According to PBEsol, layered perovskite Sr₂VO₄ (ε_biax = -1.5% in the (110) plane) has a density of states within about 0.2 eV of the Fermi level of 0.331 states/eV per atom, a spin polarisation near the Fermi level of 82.29 %, a largest spin moment on one atom of 0.581 μB, an energy relative to the unstrained cell of 5.575 meV/atom and a mean in-plane stress, positive in tension of -4.627 GPa.

At the LDA level, Pd₂Cu₃ in P4/mmm (applied [110]–[001] shear of +3.38%) (remark: doubtful) shows a density of states within about 0.2 eV of the Fermi level of 0.403 states/eV per atom.

At the PBE+D3(BJ) level, CaCuOS in Pmmm (pressurized to 20 GPa) shows a density of states within about 0.2 eV of the Fermi level of 0.256 states/eV per atom and a mean Fermi velocity of 6.012 10⁵ m/s.

According to PBE, Zn₃Ga in Immm has a density of states within about 0.2 eV of the Fermi level of 0.289 states/eV per atom and a mean Fermi velocity of 12.98 10⁵ m/s.

According to PBEsol, hcp copper (ε_biax = +0.8% in the (0001) plane) has a density of states within about 0.2 eV of the Fermi level of 0.320 states/eV per atom, a mean Fermi velocity of 10.00 10⁵ m/s, an energy relative to the unstrained cell of 1.164 meV/atom and a mean in-plane stress, positive in tension of 2.483 GPa.

According to PBE, Co2InBi in P21 (at 4 GPa) (remark: doubtful) has a density of states within about 0.2 eV of the Fermi level of 0.673 states/eV per atom.

According to PBEsol, Hf₂Pd in I4/mmm (remark: doubtful) has a density of states within about 0.2 eV of the Fermi level of 0.594 states/eV per atom and a mean Fermi velocity of 4.847 10⁵ m/s.

According to PBEsol, Pd2Pt3Ni3 in Pmmm has a density of states within about 0.2 eV of the Fermi level of 1.634 states/eV per atom, a spin polarisation near the Fermi level of -46.30 % and a largest spin moment on one atom of 0.798 μB.

According to PBEsol, VNbCP in P-6m2 (-2.4% biaxial strain in the (10-10) plane) has a density of states within about 0.2 eV of the Fermi level of 0.378 states/eV per atom, an energy relative to the unstrained cell of 20.74 meV/atom and a mean in-plane stress, positive in tension of -11.73 GPa.

At the PBE level, ZrVSi₂ in Pmmm (in the NbVSi₂ lattice) shows a density of states within about 0.2 eV of the Fermi level of 0.655 states/eV per atom.

According to revPBE+D3(BJ), carborundum in P6̄m2 has a density of states within about 0.2 eV of the Fermi level of 0.285 states/eV per atom and a mean Fermi velocity of 10.73 10⁵ m/s.

According to PBEsol, Ni₃Ag₃In₂ in R3m (pressurized to 3 GPa) has a density of states within about 0.2 eV of the Fermi level of 0.586 states/eV per atom.